Computed values

| Compound | Space group | Case | Method | Separation of the silicon–nitrogen neighbours most extended by the load when biaxially strained by 10% [Å] | Separation of the silicon–nitrogen neighbours most extended by the load when biaxially strained by 12% [Å] | Separation of the silicon–nitrogen neighbours most extended by the load when biaxially strained by 13% [Å] | Separation of the silicon–nitrogen neighbours most extended by the load when biaxially strained by 13.5% [Å] |
|---|---|---|---|---|---|---|---|
| Si3N4 | P63/m | β-Si3N4-type structure, in biaxial tension in (10-10), equal strains in the plane, free along its normal | r²SCAN | 1.872 | 1.903 | 1.918 | 1.924 |